Simulation summary

According to r2SCAN, a Ga atom (neighbours O at 1.83, 1.87, 1.88 and 1.92 Å; nearest metal Zn at 2.89 Å; 2.22 Å from the defect) at an O vacancy (charge +2; the missing O was bonded to 2 In and 2 Ga; nearest metals Ga at 2.2 Å, In at 2.3 Å, Ga at 2.3 Å, In at 2.7 Å and Zn at 3.0 Å) in amorphous InGaZnO₄ (a-InGaZnO₄) (remark: such values missed their lab check; a learned potential made the glass; includes a lasting rearrangement of the glass) has a quadrupole coupling C_Q of ⁷¹Ga of 56.6 MHz and a field-gradient asymmetry η of 0.13.
According to ωB97M-V//ωB97X-D3(BJ), gas-phase fragmentation of the MoO₂Cl(OH)⁻ anion to MoOCl(OH)⁻ and atomic oxygen (remark: not checked against measurements; unsure, as CCSD(T) disagrees) has a dissociation energy at 0 K of 6.52 eV.
According to HSE06 on r2SCAN+rVV10 geometries, a Pca2_1 ZrO₂ (010) slab in vacuum (8 cation layers) (polar axis c, with 2 H2O taken up on each face per 27 Å² cell) (remark: not checked against measurements; sensitive to the arrangement of H) has a magnitude of the difference between its faces' vacuum levels of 0.01 eV and a change in ionisation energy from the bare film (from the bulk band edge, mean of both faces) of -0.37 eV.
According to harmonic transition-state theory on optB88-vdW//rev-vdW-DF2, the CoI* → Co* + I* step on the mixed Al–Co-terminated CoAl(110) slab (remark: the same calculation in rev-vdW-DF2 missed its lab check on barriers; the program warned about an electronic state; no saddle, as the path falls straight to the products) has a log10 of the forward rate constant in s⁻¹ (200 °C) of 10.9, a log10 of the forward rate constant in s⁻¹ (300 °C) of 11.1, a log10 of the forward rate constant in s⁻¹ (400 °C) of 11.3 and a log10 of the backward rate constant in s⁻¹ (300 °C, per site at unit coverages) of 9.1.